DFT results

r²SCAN predicts that W3N (space group P6322) (at 12 GPa) has a ΔV/V0 of -3.132 %.

PBEsol predicts that trirutile-type lithium hexafluorotitanate (at 3 GPa) has a ΔV/V0 of -4.748 %.

PBEsol gives Fe2C (space group I4/mcm) (at 4 GPa) a ΔV/V0 of -1.444 %.

HSE06 predicts that 6H hexagonal perovskite Ba3O9SrTa2 (at 3 GPa) has a ΔV/V0 of -3.073 %.